Computed values

PET-MAD (a learned potential) gives the Si³⁺–Si³⁺–O jump of O in SiO2/Si(001) interface model B (entry 68, 2.26 Å Si–Si bond, 167° Si–O–Si angle) an energy change in the hop of 5.36 eV and a migration barrier of 5.70 eV.